{"compound": "Ge₂PdPt₅Si", "space_group": "#38", "method": "PET-OMAD-S (machine-learned potential)", "bulk modulus K [GPa]": 205}
{"compound": "S₂Sc₃Se", "space_group": "#71", "method": "SevenNet-0 (machine-learned potential)", "bulk modulus K [GPa]": 87}